Computed values

## Pd4Zn3 in R-3
r2SCAN results
E_f: -0.53 eV atom⁻¹

## Sn5W8O22 in P63/m, #176
r2SCAN results
E_f: -1.97 eV atom⁻¹

## K2CrO3 in Cmc21, #36
r2SCAN+U results
E_f: -1.99 eV atom⁻¹

## Sc2Ti2O7 in C2/m
HSE06 results
E_f: -3.46 eV atom⁻¹